First-principles data

InGaZnO4 in the amorphous phase, O atom (bonded to 1 In and 2 Zn; 3.48 Å from the defect) at an O vacancy (charge 0; the missing O was bonded to 1 In and 3 Zn; nearest metals In at 1.6 Å, Zn at 1.8 Å, Zn at 2.2 Å, Zn at 2.6 Å and In at 3.2 Å) / HSE06 on r²SCAN geometries (remark: such values missed their lab check; a learned potential made the glass) / ¹⁷O quadrupole coupling constant (C_Q) 2.61 MHz